First-principles data

r²SCAN+rVV10 gives a shorted capacitor of polar (Pca21) Hf0.5Zr0.5O2 (111) between Ir(111) electrodes (6 cation planes thick, ordered alloy, fcc Ir strained to fit the film, abrupt single-domain model, polarization counted from cubic fluorite, with 1/2 F added for each outermost cation at its top interface, polarized toward the top interface, at the interface that the polarization points toward) (remark: not checked against measurements; the film reconstructed here) a 2D density of Zr(film)···Ir(electrode) close contacts of 15.5 per nm², a length of the shortest contact between zirconium in the film and iridium in the electrode of 2.93 Å, a mean contact distance between the film's zirconium and the electrode's iridium atoms of 3.44 Å, a 2D density of Hf(film)···Ir(electrode) close contacts of 11.0 per nm², a length of the shortest contact between hafnium in the film and iridium in the electrode of 3.15 Å and a mean contact distance between the film's hafnium and the electrode's iridium atoms of 3.45 Å.